Simulation summary

r2SCAN predicts that Ca8Gd15MnO32 (space group C2/m) has a ΔHf of -3.4 eV atom⁻¹.
r2SCAN predicts that orthorhombic CsCuNpS3 (space group Cmcm) has a ΔHf of -1.6 eV atom⁻¹.
r2SCAN gives monoclinic Zr4BN (space group C2/m) a ΔHf of -0.9 eV atom⁻¹.
r2SCAN+rVV10 gives K3Ni5ZnAs6 (space group Imm2) a ΔHf of -0.4 eV atom⁻¹.